DFT results

Q: What does HSE06 + spin-orbit coupling give for electrons in Cu2CdSnTeSe3 [Cm]?
A: The thermopower at 900 K for a doping level of 1e+18 cm⁻³ is -289 μV/K, the thermopower at 900 K for a doping level of 1e+19 cm⁻³ is -202 μV/K and the thermopower at 900 K for a doping level of 1e+20 cm⁻³ is -113 μV/K.

Task: estimate the r2SCAN meta-GGA result for Zn2AlAsO6 [No. 15].
Answer: rms displacement of As along the a axis at 298 K 0.062 Å, u_rms(As) along b at 298 K 0.057 Å, 298 K rms displacement ⟨u_c²⟩^(1/2) of arsenic atoms 0.053 Å, rms displacement of O along the a axis at 298 K 0.079 Å, u_rms(O) along b at 298 K 0.072 Å and 298 K rms displacement ⟨u_c²⟩^(1/2) of oxygen atoms 0.069 Å

Q: What does HSE06 + spin-orbit coupling give for conduction electrons in Ba2NiPtO6 [No. 164]?
A: The maximum S²σ/τ at 300 K is 15 ×10¹⁰ W/(m K² s), the maximum S²σ/τ at 600 K is 27 ×10¹⁰ W/(m K² s) and the maximum S²σ/τ at 900 K is 33 ×10¹⁰ W/(m K² s).

Q: What does r2SCAN meta-GGA give for CaSiAs2 [I-42d] (remark: signs depend on the cell's orientation)?
A: The EO coefficient r63 is -7.04 pm/V and the EO coefficient r41 is -1.68 pm/V.

Q: What does r2SCAN+rVV10 give for YInSe3 [No. 160] (temperature: 600 K)?
A: The median velocity of phonons carrying heat along the best-conducting direction is 1.4 km/s and the median lifetime of heat-carrying phonons along the direction of highest thermal conductivity is 10 ps.

Q: What does r2SCAN+rVV10 give for ordered In0.25Al0.75Te [No. 186] (temperature: 600 K)?
A: The frequency at which the normalised accumulated lattice thermal conductivity reaches 50% is 52 cm⁻¹ and the frequency at which the normalised accumulated lattice thermal conductivity reaches 90% is 87 cm⁻¹.

Task: estimate the r2SCAN + spin-orbit coupling result for positive charge carriers (holes) in Sr3Mg2Cu2Sb4 [No. 164] (remark: The undoped crystal's own electrons and holes change the coefficient by 10 μV/K or more up to 10¹⁸ per cm³ at 600 K and up to 10¹⁹ at 900 K, and the second set's often at heavier doping and lower temperature too. Those values hang on the gap, and on giving electrons and holes the same relaxation time. r2SCAN usually makes a gap too narrow. HSE06 gives these bands a gap of 0.60 eV).
Answer: thermopower at 300 K for a doping level of 1e+18 cm⁻³ 313 μV/K, thermopower at 300 K for a doping level of 1e+19 cm⁻³ 136 μV/K and thermopower at 300 K for a doping level of 1e+20 cm⁻³ 47 μV/K

Q: What does r2SCAN meta-GGA give for Ba(SCN)2 [No. 15]?
A: The maximum phonon frequency is 2130 cm⁻¹, the highest zone-centre LO frequency is 2130 cm⁻¹, the mean phonon frequency is 441 cm⁻¹, the Debye characteristic temperature from the first moment of the phonon spectrum is 847 K, the width of the widest forbidden frequency range between phonon bands is 1277 cm⁻¹ and the zero-point energy (ZPE) is 82.1 meV/atom.